First-principles data

Task: estimate the r2SCAN meta-GGA result for VCoAs (space group No. 62) (at 600 K).
Answer: κ_ph ∥ a 6.9 W/mK, lattice contribution to the b-axis thermal conductivity 7.5 W/mK and κ_lat (c axis) 7.7 W/mK

Task: estimate the r2SCAN+rVV10 result for HgZn2Te3 (space group Cc) (at 300 K).
Answer: κ_ph ∥ a 1.8 W/mK, lattice contribution to the b-axis thermal conductivity 1.5 W/mK and κ_lat (c axis) 1.8 W/mK

Q: What does r2SCAN+U give for CrNb2O6 (space group No. 15) (at 300 K)?
A: The κ_ph ∥ a is 3.7 W/mK, the lattice contribution to the b-axis thermal conductivity is 4.8 W/mK and the κ_lat (c axis) is 7.7 W/mK.

Task: estimate the r2SCAN meta-GGA result for CuF3 (space group No. 182) (at 600 K).
Answer: κ_ph ∥ a 5.8 W/mK, lattice contribution to the b-axis thermal conductivity 5.8 W/mK and κ_lat (c axis) 9.6 W/mK

Task: estimate the r2SCAN meta-GGA result for CaCu3O4 (space group No. 65) (at 300 K).
Answer: κ_ph ∥ a 7.7 W/mK, lattice contribution to the b-axis thermal conductivity 7.0 W/mK and κ_lat (c axis) 3.5 W/mK

Task: estimate the r2SCAN+rVV10 result for Ba4TeSeS2 (space group No. 10) (at 300 K).
Answer: κ_ph ∥ a 3.2 W/mK, lattice contribution to the b-axis thermal conductivity 3.4 W/mK and κ_lat (c axis) 3.2 W/mK

Task: estimate the r2SCAN meta-GGA result for NaNbS2 (space group No. 194) (at 300 K).
Answer: κ_ph ∥ a 19 W/mK, lattice contribution to the b-axis thermal conductivity 19 W/mK and κ_lat (c axis) 4.7 W/mK

Task: estimate the r2SCAN meta-GGA result for theta-Al2O3 (space group C2/m) (at 300 K).
Answer: κ_ph ∥ a 28 W/mK, lattice contribution to the b-axis thermal conductivity 51 W/mK and κ_lat (c axis) 34 W/mK
As measured, Al2O3 (corundum, R-3c) has a thermal conductivity of 0.3 W/(cm K) (in the basal plane, 298 K). As measured, Al2O3 (α, corundum, R-3c) has a thermal conductivity of 33 W/(m K) (single crystal, along c, undoped).

Q: What does r2SCAN meta-GGA give for LaAlTeO6 (space group No. 163) (at 300 K)?
A: The κ_L is 7.7 W/mK, the lattice thermal conductivity without isotope scattering is 7.8 W/mK, the phonon thermal conductivity κ_ph in grains of size 100 nm is 5.4 W/mK, the lattice thermal diffusivity α_L is 3.3 mm²/s, the C_V per unit volume is 2.31 MJ/(m³ K) and the C_v-weighted anharmonic phonon linewidth as % of frequency is 1.1.

Q: What does r2SCAN+rVV10 give for BaCa4Te5 (space group No. 12) (at 300 K)?
A: The κ_ph ∥ a is 3.8 W/mK, the lattice contribution to the b-axis thermal conductivity is 4.5 W/mK and the κ_lat (c axis) is 3.9 W/mK.

Task: estimate the r2SCAN meta-GGA result for Ca2ZrTiGe2O10 (space group No. 2) (at 600 K).
Answer: κ_L 2.0 W/mK, lattice thermal conductivity without isotope scattering 2.1 W/mK, phonon thermal conductivity κ_ph in grains of size 100 nm 1.9 W/mK, lattice thermal diffusivity α_L 0.68 mm²/s, C_V per unit volume 3.01 MJ/(m³ K) and C_v-weighted anharmonic phonon linewidth as % of frequency 7.1

Task: estimate the r2SCAN+rVV10 result for PdGeSeS2 (space group No. 12) (at 300 K).
Answer: κ_L 13 W/mK, lattice thermal conductivity without isotope scattering 14 W/mK, phonon thermal conductivity κ_ph in grains of size 100 nm 7.7 W/mK, lattice thermal diffusivity α_L 7.6 mm²/s, C_V per unit volume 1.67 MJ/(m³ K) and C_v-weighted anharmonic phonon linewidth as % of frequency 0.66

Q: What does r2SCAN meta-GGA give for Gd3MgAlS7 (space group No. 173) (at 300 K)?
A: The κ_ph ∥ a is 1.5 W/mK, the lattice contribution to the b-axis thermal conductivity is 1.5 W/mK and the κ_lat (c axis) is 2.7 W/mK.

Q: What does r2SCAN meta-GGA give for B19 TiAu (space group Pmma) (at 600 K) (remark: metallic, and in good metals electrons carry most of the heat; the lattice part leaves out scattering by electrons, so may be too high)?
A: The κ_ph ∥ a is 2.7 W/mK, the lattice contribution to the b-axis thermal conductivity is 2.9 W/mK and the κ_lat (c axis) is 1.9 W/mK.

Q: What does r2SCAN meta-GGA give for chalcopyrite CuAlS2 (space group No. 122) (at 600 K)?
A: The κ_ph ∥ a is 3.0 W/mK, the lattice contribution to the b-axis thermal conductivity is 3.0 W/mK and the κ_lat (c axis) is 3.0 W/mK.

Q: What does r2SCAN meta-GGA give for CaO (space group No. 194) (at 600 K)?
A: The κ_L is 19 W/mK, the lattice thermal conductivity without isotope scattering is 19 W/mK, the phonon thermal conductivity κ_ph in grains of size 100 nm is 13 W/mK, the lattice thermal diffusivity α_L is 8.0 mm²/s, the C_V per unit volume is 2.41 MJ/(m³ K) and the C_v-weighted anharmonic phonon linewidth as % of frequency is 2.8.

Q: What does r2SCAN+rVV10 give for RbDyZnTe3 (space group No. 63) (at 300 K)?
A: The κ_L is 1.1 W/mK, the lattice thermal conductivity without isotope scattering is 1.2 W/mK, the phonon thermal conductivity κ_ph in grains of size 100 nm is 0.93 W/mK, the lattice thermal diffusivity α_L is 0.96 mm²/s, the C_V per unit volume is 1.20 MJ/(m³ K) and the C_v-weighted anharmonic phonon linewidth as % of frequency is 2.3.

Task: estimate the r2SCAN meta-GGA result for LaCuTeS (space group No. 14) (at 300 K).
Answer: κ_ph ∥ a 1.5 W/mK, lattice contribution to the b-axis thermal conductivity 2.2 W/mK and κ_lat (c axis) 1.6 W/mK

Task: estimate the r2SCAN meta-GGA result for K5Pr4Si4O16F (space group No. 82) (at 300 K).
Answer: κ_ph ∥ a 2.0 W/mK, lattice contribution to the b-axis thermal conductivity 2.0 W/mK and κ_lat (c axis) 2.5 W/mK

Q: What does r2SCAN meta-GGA give for Ho2O2(CN2) (space group No. 164) (at 600 K)?
A: The κ_L is 4.2 W/mK, the lattice thermal conductivity without isotope scattering is 4.2 W/mK, the phonon thermal conductivity κ_ph in grains of size 100 nm is 3.5 W/mK, the lattice thermal diffusivity α_L is 1.6 mm²/s, the C_V per unit volume is 2.67 MJ/(m³ K) and the C_v-weighted anharmonic phonon linewidth as % of frequency is 6.1.

Task: estimate the r2SCAN+rVV10 result for In2Se5 (space group No. 87) (at 600 K).
Answer: κ_L 1.2 W/mK, lattice thermal conductivity without isotope scattering 1.2 W/mK, phonon thermal conductivity κ_ph in grains of size 100 nm 0.92 W/mK, lattice thermal diffusivity α_L 0.79 mm²/s, C_V per unit volume 1.52 MJ/(m³ K) and C_v-weighted anharmonic phonon linewidth as % of frequency 6.8

Q: What does r2SCAN meta-GGA give for LaAgO3 (space group Pbcm) (at 300 K)?
A: The κ_ph ∥ a is 6.6 W/mK, the lattice contribution to the b-axis thermal conductivity is 5.9 W/mK and the κ_lat (c axis) is 9.9 W/mK.

Task: estimate the r2SCAN meta-GGA result for orthorhombic Cu2ZnGeS4 (at 600 K).
Answer: κ_ph ∥ a 3.9 W/mK, lattice contribution to the b-axis thermal conductivity 3.4 W/mK and κ_lat (c axis) 4.0 W/mK

Task: estimate the r2SCAN meta-GGA result for ZrCuSiAs-type LaZnAsO (space group P4/nmm) (at 300 K).
Answer: κ_L 6.1 W/mK, lattice thermal conductivity without isotope scattering 6.2 W/mK, phonon thermal conductivity κ_ph in grains of size 100 nm 4.3 W/mK, lattice thermal diffusivity α_L 3.1 mm²/s, C_V per unit volume 1.99 MJ/(m³ K) and C_v-weighted anharmonic phonon linewidth as % of frequency 2.0